Formula	Case	Theory	Result
intermediate in the homogeneous gas-phase conversion of RuCl2(CO)3 and N2H4 into Ru(NH2NH)Cl(CO)3 and HCl via protolysis	singlet, whose only reacting bonds are the old H-N and the new Ru-N	ωB97X-D3(BJ)	r_Ru–Cl (bond cleaved in the reaction) 3.89 Å; MBO of the Ru–Cl bond that breaks in the reaction 0.00; r_H–N (bond cleaved in the reaction) 1.05 Å; MBO of the H–N bond that breaks in the reaction 0.83; r(Ru–N) for the bond made in the reaction 2.07 Å; Ru-N MBO (bond formed on reaction) 1.10
the gas-phase ligand exchange RuH2Cl2 + AlH3 → RuH3Cl + AlH2Cl	-	ωB97X-D3(BJ)	r(Ru–Cl) of the reacting bond in the first reactant 2.19 Å; MBO of the reacting Ru–Cl bond in reactant 1 1.07; Hirshfeld charge of Ru in the first reactant 0.44 e; reacting Al-H bond distance in reactant 2 1.59 Å; Mayer's bond order for the reacting aluminum-hydrogen bond in the second-listed reactant 0.95; Hirshfeld (stockholder) charge of aluminum in the second reactant 0.49 e